Calculations on CaPbTi2O6 [Pmm2] with DFT-PBEsol (remark: doubtful) yield a m_h* (harmonic average over directions) of 1.375 m₀.
With TASK, we obtain for Na3SeO4F [P-43m] (remark: doubtful) a m_h* (harmonic average over directions) of 6.369 m₀.
With GAM, we obtain for Na2SiN2 [C2/m] (remark: doubtful) a m_h* (harmonic average over directions) of 2.311 m₀.
With DFT-r2SCAN, we obtain for MgCdZnSe3 [P3m1] a m_h* (harmonic average over directions) of 0.381 m₀.